We ran r²SCAN+rVV10 on Ca(IO3)(OH) (space group P1) and found that its ρ is 3.93 g cm⁻³, its energy above the lowest-energy combination of other phases is 71 meV per atom and its E_coh per atom is 3.93 eV atom⁻¹. We ran DFT (r2SCAN) on AcPa2Pt3P3 (actinium protactinium platinum phosphide) (space group P-6m2) and found that its ρ is 12.42 g cm⁻³, its energy above the lowest-energy combination of other phases is 8 meV per atom, its E_coh per atom is 6.15 eV atom⁻¹ and its density of states at the Fermi level is 0.48 per eV per atom. We ran DFT-PBEsol on intermetallic Zr3Pb (space group Cmcm) and found that its ρ is 9.03 g cm⁻³ and its density of states at the Fermi level is 0.73 per eV per atom. When Sc2InZrN2 (space group P63/mmc) is calculated with DFT (r2SCAN), the ρ is 5.85 g cm⁻³, the energy above the lowest-energy combination of other phases is 13 meV per atom, the E_coh per atom is 5.89 eV atom⁻¹ and the density of states at the Fermi level is 0.23 per eV per atom. We ran DFT-PBE on intermetallic Th7In9 (space group Amm2) and found that its ρ is 9.71 g cm⁻³, its energy above the lowest-energy combination of other phases is 23 meV per atom, its E_coh per atom is 4.36 eV atom⁻¹ and its density of states at the Fermi level is 0.75 per eV per atom. We ran DFT (r2SCAN) on intermetallic CsAu3 (space group Pmmm) and found that its ρ is 8.95 g cm⁻³, its E_coh per atom is 2.87 eV atom⁻¹ and its density of states at the Fermi level is 0.217 per eV per atom. We ran r²SCAN+rVV10 on PdSBrCl (space group P-1) and found that its ρ is 4.49 g cm⁻³, its energy above the lowest-energy combination of other phases is 18 meV per atom and its E_coh per atom is 3.00 eV atom⁻¹. We ran DFT (r2SCAN) on Na3V5O14 (space group P31m) and found that its ρ is 2.96 g cm⁻³, its energy above the lowest-energy combination of other phases is 51 meV per atom and its E_coh per atom is 5.47 eV atom⁻¹. When RbNaMg2F6 (rubidium sodium magnesium fluoride) (space group I4mm) is calculated with DFT (r2SCAN), the ρ is 3.54 g cm⁻³, the energy above the lowest-energy combination of other phases is 36 meV per atom and the E_coh per atom is 4.54 eV atom⁻¹. We ran r²SCAN+rVV10 on Y3HgInCl12 (space group Cm) and found that its ρ is 3.21 g cm⁻³, its energy above the lowest-energy combination of other phases is 52 meV per atom and its E_coh per atom is 4.09 eV atom⁻¹. We ran DFT (r2SCAN) on Ag2ZnGeS4 (space group I-42m) and found that its ρ is 4.67 g cm⁻³, its energy above the lowest-energy combination of other phases is 30 meV per atom and its E_coh per atom is 3.32 eV atom⁻¹. In the lab, Ag2ZnGeS4 (tetragonal) shows a density of 4.6799 g/cm³ (calculated from X-ray lattice parameters). When FePd2Cu (space group I4/mmm) is calculated with DFT-PBE, the ρ is 9.97 g cm⁻³, the energy above the lowest-energy combination of other phases is -20 meV per atom, the E_coh per atom is 4.08 eV atom⁻¹ and the density of states at the Fermi level is 0.45 per eV per atom. When ScPtSi (scandium platinum silicide) (space group Pnma) is calculated with DFT-PBE, the ρ is 8.84 g cm⁻³, the energy above the lowest-energy combination of other phases is -49 meV per atom, the E_coh per atom is 5.93 eV atom⁻¹ and the density of states at the Fermi level is 0.39 per eV per atom. When LiScH2O (space group P-6m2) is calculated with DFT (r2SCAN), the ρ is 2.57 g cm⁻³. We ran DFT (r2SCAN) on intermetallic Li2PdAg2 (space group I4/mmm) and found that its ρ is 7.58 g cm⁻³, its energy above the lowest-energy combination of other phases is 21 meV per atom, its E_coh per atom is 2.83 eV atom⁻¹ and its density of states at the Fermi level is 0.23 per eV per atom. When Cs2PbHgI6 (space group I4/m) is calculated with r²SCAN+rVV10, the ρ is 5.35 g cm⁻³, the energy above the lowest-energy combination of other phases is 41 meV per atom and the E_coh per atom is 2.44 eV atom⁻¹. When Cu3TeI (space group P-3m1) is calculated with r²SCAN+rVV10, the ρ is 6.71 g cm⁻³, the energy above the lowest-energy combination of other phases is 31 meV per atom and the E_coh per atom is 3.36 eV atom⁻¹. When Ca3Pt2AuAs3 (calcium platinum gold arsenide) (space group P-6m2) is calculated with r²SCAN+rVV10, the ρ is 8.04 g cm⁻³, the energy above the lowest-energy combination of other phases is 19 meV per atom, the E_coh per atom is 4.61 eV atom⁻¹ and the density of states at the Fermi level is 0.45 per eV per atom. We ran DFT (r2SCAN) on Ir2As (iridium arsenide) (space group Fm-3m) and found that its ρ is 16.24 g cm⁻³, its energy above the lowest-energy combination of other phases is 235 meV per atom, its E_coh per atom is 5.75 eV atom⁻¹ and its density of states at the Fermi level is 0.27 per eV per atom. We ran r²SCAN+rVV10 on SrCaAg2I6 (strontium calcium silver iodide) (space group R-3) and found that its ρ is 4.63 g cm⁻³, its energy above the lowest-energy combination of other phases is 61 meV per atom and its E_coh per atom is 3.11 eV atom⁻¹. We ran DFT (r2SCAN) on Cu2SiSe3 (space group Cc) and found that its ρ is 5.25 g cm⁻³, its energy above the lowest-energy combination of other phases is 19 meV per atom and its E_coh per atom is 3.69 eV atom⁻¹. Experiment gives it a density of 5.237 g/cm³ (β, monoclinic, X-ray density). When K3Hg6Sn4F23 (potassium mercury tin fluoride) (space group C2/m) is calculated with DFT (r2SCAN), the ρ is 5.71 g cm⁻³, the energy above the lowest-energy combination of other phases is 21 meV per atom and the E_coh per atom is 3.43 eV atom⁻¹. We ran r²SCAN+rVV10 on intermetallic Na3Li2Hg3 (space group P63/mcm) and found that its ρ is 6.20 g cm⁻³, its energy above the lowest-energy combination of other phases is 29 meV per atom, its E_coh per atom is 1.34 eV atom⁻¹ and its density of states at the Fermi level is 0.34 per eV per atom. When CaPbTi2O6 (calcium lead titanium oxide) (space group Amm2) is calculated with DFT (r2SCAN), the ρ is 5.73 g cm⁻³, the energy above the lowest-energy combination of other phases is 13 meV per atom and the E_coh per atom is 6.11 eV atom⁻¹. When TiTe (space group P4/nmm) is calculated with r²SCAN+rVV10, the ρ is 6.44 g cm⁻³, the E_coh per atom is 4.50 eV atom⁻¹ and the density of states at the Fermi level is 0.467 per eV per atom. When Sc2(CN2)3 (space group C2/m) is calculated with r²SCAN+rVV10, the ρ is 2.38 g cm⁻³, the energy above the lowest-energy combination of other phases is 7 meV per atom and the E_coh per atom is 6.37 eV atom⁻¹. When Mo2AlB2 (space group P4/mbm) is calculated with DFT (r2SCAN), the ρ is 7.38 g cm⁻³, the E_coh per atom is 5.94 eV atom⁻¹ and the density of states at the Fermi level is 0.451 per eV per atom. When CaPdCd2 (space group Cmcm) is calculated with DFT (r2SCAN), the ρ is 6.94 g cm⁻³, the energy above the lowest-energy combination of other phases is -20 meV per atom, the E_coh per atom is 2.61 eV atom⁻¹ and the density of states at the Fermi level is 0.50 per eV per atom. When 1T-TiSeS is calculated with vdW-DF3-opt2, the ρ is 4.40 g cm⁻³, the energy above the lowest-energy combination of other phases is -3 meV per atom and the density of states at the Fermi level is 0.23 per eV per atom. We ran r²SCAN+rVV10 on Ag5SbSe4Br2 (space group Amm2) and found that its ρ is 6.20 g cm⁻³, its energy above the lowest-energy combination of other phases is 28 meV per atom and its E_coh per atom is 2.94 eV atom⁻¹. We ran DFT (r2SCAN) on TaPdSi (tantalum palladium silicide) (space group Pnma) and found that its ρ is 11.70 g cm⁻³, its energy above the lowest-energy combination of other phases is 35 meV per atom, its E_coh per atom is 6.20 eV atom⁻¹ and its density of states at the Fermi level is 0.52 per eV per atom. We ran DFT (r2SCAN) on YScS2 (space group R-3m) and found that its ρ is 4.24 g cm⁻³, its energy above the lowest-energy combination of other phases is 13 meV per atom, its E_coh per atom is 5.69 eV atom⁻¹ and its density of states at the Fermi level is 0.49 per eV per atom.